First-principles data

Ba3Ca2Au4 in No. 12 by r2SCAN meta-GGA -> volume-specific absorption cross-section σ_abs/V of a small sphere in H₂O (400–700 nm) 44 μm²/μm³, volume-specific absorption cross-section σ_abs/V of a small sphere in H₂O (700–1350 nm) 6.4 μm²/μm³